Computed values

compound; space group; case; functional; remark; magnetic moment [μB per atom]
VSi3C4; Cm; -; hybrid DFT (HSE06); -; 0.12
MnFePt; Imm2; -; EV93; not the ground state; 2.17
MnZn3O4; P-43m; -; PBEsol+SOC; -; 0.62
ScRuCo2C; P4/mmm; (001) biaxial strain, ε = -1%; hybrid DFT (HSE06); -; 0.48